Simulation summary

VCoOF$_{6}$ (space group P1, no. 1); r²SCAN+rVV10; volume 12.8 Å³/atom
CoLu$_{2}$Ge$_{2}$ (space group C2/m, no. 12); r²SCAN; volume 18.3 Å³/atom